Task: estimate the rev-vdW-DF2 result for Bi2La3Ca3Te4 (No. 164).
Answer: cell volume per atom 33.6 A^3/atom

Task: estimate the r²SCAN+U result for Na2Cu3(SeO3)4 (P-1).
Answer: enthalpy of formation -1.07 eV atom⁻¹

Q: What does r²SCANh give for SnCd2GeP4 (No. 82) (remark: without LO-TO splitting)?
A: The top zone-centre optical mode is 375 cm⁻¹.

Q: What does r²SCAN give for the (013) RuCrB4 surface (No. 51) (nonmagnetic calculation)?
A: The work function φ is 4.68 eV.